First-principles data

formula & case & functional & remark & result \\
\hline
the gas-phase ligand exchange Ir(acac)(cod) + Si2H6 → IrH(cod) + CH3C(O)CHC(CH3)OSiH2SiH3 & acac: acetylacetonate, cod: 1,5-cyclooctadiene & PBE0-D3(BJ)//ωB97X-D3(BJ) & not checked against measurements & heat of reaction ΔH at 298 K 161.8 kJ/mol \\
gas-phase reaction HfCl4 + C6H5OH → Hf(OC6H5)Cl3 + HCl & second reactant: a molecular model of a phenolic hydroxyl; surface modeled: an oxidised carbon mask, or a resist & CCSD(T)//ωB97X-D3(BJ) & not checked against measurements & heat of reaction ΔH at 298 K -4.7 kJ/mol \\
the gas-phase ligand exchange InF3 + Al(C2H5)3 → In(C2H5)F2 + Al(C2H5)2F & - & ωB97M-V//ωB97X-D3(BJ) & not checked against measurements & heat of reaction ΔH at 298 K -170.5 kJ/mol; ΔG_rxn (100 °C, 1 bar) -177.5 kJ/mol; ΔG_rxn (200 °C, 1 bar) -179.3 kJ/mol; ΔG_rxn (300 °C, 1 bar) -181.1 kJ/mol; ΔG_rxn (400 °C, 1 bar) -182.8 kJ/mol \\
gas-phase reaction Al(CH3CH(CH3)O)(N(CH3)2)2 → Al(CH3CH(CH3)O)(N(CH3)2) + N(CH3)2 & - & r2SCAN+rVV10//PBE0-D3(BJ) & not checked against measurements & ΔH_rxn at 298 K 349.7 kJ/mol \\
gas-phase reaction SiI3OH → SiI2O + HI & - & CCSD(T)//PBE0-D3(BJ) & not checked against measurements & ΔH_rxn at 298 K 239.3 kJ/mol \\
the gas-phase reaction Ru(cymene)(chd) → Ru(cyclo[C(CH3)CHCHC(CHCH3)CHCH])(chd) + CH3 & chd: 1,3-cyclohexadiene, cymene: p-cymene & r2SCAN-D4//PBE0-D3(BJ) & not checked against measurements & ΔH_rxn at 298 K 285.6 kJ/mol \\
gas-phase ligand-exchange reaction MoF5 + Zn(C2H5)2 → Mo(C2H5)F4 + Zn(C2H5)F & - & r2SCAN-D4//ωB97X-D3(BJ) & not checked against measurements & heat of reaction ΔH at 298 K -43.8 kJ/mol \\
gas-phase abstraction MoH2Cp2 + NH2 → MoHCp2 + NH3 & - & PBE0-D3(BJ)//ωB97X-D3(BJ) & the same calculation in ωB97M-V missed its lab check on transition metals' reaction enthalpies & heat of reaction ΔH at 298 K -163.5 kJ/mol \\